Simulation summary

cubic Rb$_{2}$SeBr$_{6}$ [Fm$\bar{3}$m], lattice parameters set to Rb$_{2}$SeCl$_{6}$ values; r2SCAN meta-GGA; shear modulus (Hill average) 16.28 GPa; Young's modulus (Hill average) 42.73 GPa; elastic constant C11 51.85 GPa; elastic constant C12 31.12 GPa; elastic constant C44 22.03 GPa
CrAu4 [I4/m], spins 120° spiral; HSE06 hybrid DFT; computed band gap 0.0 eV
tetragonal Rb$_{2}$CsAsO$_{4}$ [I$\bar{4}$2m]; MACE-MPA-0+D3(BJ) (machine-learned potential); formation energy -1.8 eV per atom
tetragonal CrCu$_{2}$GeSe$_{4}$ [I$\bar{4}$2m], +3% equibiaxial strain in (001), other strain components zero; CHGNet 0.3.0 (machine-learned potential); energy relative to the unstrained cell 13.62 meV/atom; mean in-plane stress, positive in tension 3.037 GPa
Nb4AlC3 [P63/mmc]; r2SCAN meta-GGA; formation energy -0.7 eV per atom
orthorhombic In$_{3}$S$_{4}$ [Cmmm], -3% strain along [010], no Poisson relaxation; PET-MAD-S 1.6 (machine-learned potential); energy relative to the unstrained cell 8.627 meV/atom; uniaxial stress, positive in tension -4.292 GPa
Sr2Sc2O5 [P4/mmm]; r2SCAN meta-GGA; computed band gap 2.4 eV
triclinic C$_{24}$H$_{18}$N$_{6}$ [P$\bar{1}$], biaxial ε$_{∥}$ = -1.2%, (010) plane; HSE06+D3; computed band gap 0.6 eV